Computed values

With CCSD(T)//PBE0-D3(BJ), we obtain for the gas-phase reaction ZrCp(NMe2)3 → Zr(NMe2)3 + Cp (remark: not checked against measurements) a bond dissociation enthalpy at 298 K of 412.0 kJ mol⁻¹.